Simulation summary

C15 TiCo2 in Fd-3m by WC => electronic DOS in a window of about ±0.4 eV centered on the Fermi energy 1.388 states/eV per atom
HfPtS2Se2 in Pm by DFT-LDA => computed band gap 0.51 eV
ordered Cd0.75Zn0.25S0.5Se0.5 in P3m1 by GLLB-SC => computed max. energy gap near EF 1.623 eV, computed energy gap between occupied and unoccupied states 1.623 eV
Pb3SSeTe in P3m1, (11-20) surface, 6.5 Å film by GGA-PBEsol => mean NN distance 2.767 Å, extent of the slab's atomic coordinates along the surface normal 4.610 Å, shortest interatomic distance d_min 2.531 Å
MnSiSb2 (11-20) in P3m1, 8.1 Å slab by DFT-LDA (remark: doubtful: it includes the strain energy of another functional's geometry) => surface energy per unit area 0.42 J m⁻²
Mo4S3Te5 in Pm, Br substituting for S (site 3 of 3), 1 in 6 by PET-MAD-S 1.6 (machine-learned potential) (remark: doubtful: it includes the strain energy of another functional's geometry) => substitutional energy 1.08 eV
ordered NbAs1.5P0.5 (010) in Cm, 5.0 Å slab by GGA-PBEsol => work function φ 4.37 eV
SrAlGe in P-6m2, neutral strontium-site vacancy, 24-site supercell by DFT-LDA => electronic DOS in a window of about ±0.4 eV centered on the Fermi energy 0.325 states/eV per atom
ZrSiGe2O8 in P2/m by GGA-PBE => ΔH_mix relative to ZrGe3O8 (P2/m) and ZrSi3O8 (P2/m) 9.188 meV atom⁻¹
CeHf3O8 in Pm-3m by r²SCAN => computed band gap 2.38 eV
CuSb2AlTe5 in P3m1, neutral antimony-site vacancy (site 1 of 2), 36-atom simulation cell, with respect to the elemental phases by PET-OMAD-S (machine-learned potential) (remark: doubtful: it includes the strain energy of another functional's geometry) => defect formation enthalpy ΔHf 0.39 eV
Hf2CN (110) in P4/mmm, 6.8 Å slab by GGA-PBEsol => computed band gap 0.00 eV
KBa4Sb3O in Fmmm, La substituting for Ba, 1 in 16 by GGA-PBE (remark: doubtful) => substitutional energy 0.01 eV
K2RbCl3 (110) in I4/mmm, 6.3 Å slab by GGA-PBEsol => mean NN distance 3.107 Å, extent of the slab's atomic coordinates along the surface normal 3.293 Å, shortest interatomic distance d_min 3.070 Å
Ta3CN2 in R32, Bi substituting for Ta, 1 in 12 by r²SCAN => electronic DOS in a window of about ±0.4 eV centered on the Fermi energy 0.272 states/eV per atom
YCBr in C2/m, neutral Br-on-C antisite, 24-atom cell, from the pure elements by vdW-DF-cx (remark: doubtful: it includes the strain energy of another functional's geometry) => defect formation enthalpy ΔHf 2.04 eV